First-principles data

optB88-vdW//r2SCAN+rVV10 predicts that the reaction O-H* + HfCl4 → O-HfCl3* + HCl at a full inhibitor layer of phenylphosphonic acid (bound by PhPO3H2 + OH* → PC6H6O3* + H2O; 3.4 per nm²), less one molecule per cell, on a-SiO₂ with an OH site density of 4.1 sites/nm² (1.45 nm² cell) (remark: not checked against measurements; one patch of a glass that a learned potential made; the slab has a lower form) has a TS energy relative to separated reactants of -0.32 eV, an activation barrier relative to the adsorbed state of 1.63 eV, an inhibitor-induced shift in transition-state energy (inhibited minus uninhibited surface, each at its best site) of 0.37 eV, a reaction energy with the products still adsorbed, referenced to the separated reactants of -0.39 eV and a reaction energy including product desorption, relative to the separated reactants of -0.61 eV. optB88-vdW//r2SCAN+rVV10 gives the reaction [C6H6N]* + Ru(EtCp)(NC4H4) → EtCp* + [C6H6N]Ru(NC4H4) (Ru(EtCp)(NC4H4) = (ethylcyclopentadienyl)(pyrrolyl)ruthenium) at a full inhibitor layer of aniline (bound by aniline → C6H6N* + ½ H2; 4.5 per nm²) on bare TiN(100) (1.78 nm² cell) (remark: not checked against measurements; from a constrained structure, not a true saddle; its electronic state is in doubt) an activation barrier relative to the adsorbed state of 6.70 eV. transition-state theory on optB88-vdW//r2SCAN+rVV10 gives (cyclopentadienyl)tris(dimethylamido)hafnium adsorbed on a full inhibitor layer of 1-hexyne (bound by BuCCH + OH* → C6H9* + H2O; 5.0 per nm²) on amorphous HfO2 with 6.7 OH per nm² (1.19 nm² cell) (remark: not checked against measurements; one patch of a glass that a learned potential made; with estimated vibrations) an Arrhenius desorption activation energy of the intact molecule at 250 °C of 1.03 eV, a common logarithm of k_des in s⁻¹ for the molecularly adsorbed species leaving intact at 150 °C of 6.8, a common logarithm of k_des in s⁻¹ for the molecularly adsorbed species leaving intact at 250 °C of 9.2 and a common logarithm of k_des in s⁻¹ for the molecularly adsorbed species leaving intact at 350 °C of 10.8. r2SCAN+rVV10 gives the reaction Hf(NMe2)4 → Hf(NMe2)3* + NMe2* (Hf(NMe2)4 = tetrakis(dimethylamido)hafnium) at a full inhibitor layer of diethyl disulfide (bound by Et2S2 → 2 C2H5S*; 2.7 per nm²), less one molecule per cell, on pristine W(110) (1.48 nm² cell) (remark: not checked against measurements; the inhibitors move aside, over an unknown barrier; the reference layer relaxed to a lower form) a reaction energy with the products still adsorbed, referenced to the separated reactants of -0.52 eV. transition-state theory on rev-vdW-DF2//r2SCAN+rVV10 predicts that bis(ethylcyclopentadienyl)ruthenium adsorbed on a full inhibitor layer of 1-hexene (bound by BuCHCH2 → C6H11* + ½ H2; 4.4 per nm²), less one molecule per cell, on pristine Ru(0001) (1.57 nm² cell, gas at 10 Pa) (remark: not checked against measurements; with estimated vibrations) has a log10 of the equilibrium site occupancy (fraction of sites) by the intact molecule at 250 °C, neglecting reactions of -6.7. transition-state theory on optB88-vdW//r2SCAN+rVV10 predicts that the reaction SiH2(NEt2)2 → C8H21N2Si* + H* (by C-H scission; SiH2(NEt2)2 = bis(diethylamino)silane) at a full inhibitor layer of aniline (bound by aniline → C6H6N* + ½ H2; 5.4 per nm²), less one molecule per cell, on pristine Cu(111) (1.48 nm² cell, gas at 10 Pa) (remark: not checked against measurements; with estimated vibrations) has an Arrhenius activation energy for reaction from the adsorbed state (250 °C) of 2.22 eV, a log10 of the rate constant from the adsorbed state in s⁻¹ at 250 °C of -9.1, a log10 of the reverse rate constant in s⁻¹ at 250 °C of 9.3 and a log10 γ (γ = reaction probability per collision) at 250 °C of -21.5. transition-state theory on r2SCAN+rVV10 (no better than guessing on published processes) gives the initial uptake of bis(cyclopentadienyl)ruthenium with no inhibitor on bare Ru(0001) against amorphous Si₃N₄ having 4.3 F·nm⁻² and 4.3 NH·nm⁻² (precursor at 10 Pa) (remark: this method missed its lab check on sticking probabilities; first steps on ideal surfaces, not a film's selectivity; one patch of a glass that a learned potential made; the limits are for a further step that takes 1 s or no time; the slab has a lower form; this approach missed its lab check on selectivity; uptake on Ru(0001) may be too high; uptake on fluorinated Si3N4 may be too high) a lower bound on log10[r(Ru(0001))/r(fluorinated Si₃N₄)] at 150 °C of 25.1 and an upper limit of log10 of the uptake rate on Ru(0001) over that on fluorinated Si₃N₄ at 150 °C of 27.8.